First-principles data

Task: estimate the DD-PBE0 on HSE06 geometries result for Li substituting for In (LiIn) in bixbyite In2O3 (charge -1, spin 1/2, on the In site with 6 O at a mean 2.19 Å, about C1 symmetry, nucleus: In with 6 O at 2.13 to 2.28 Å, 4.77 Å from the atom with the most spin) (remark: this charge is never the stable one).
Answer: e²Qq/h of ¹¹⁵In -95.0 MHz and spin-up minus spin-down electron count in the atom's Voronoi cell 0.000 electrons